Computed values

When NaY3Fe4Sn12 (space group Pm-3n) is calculated with DFT (r2SCAN), the compression modulus is 62 GPa.